## SbIn3O6 (No. 146)
SevenNet-0 (machine-learned potential) results
formation energy: -1.47 eV/atom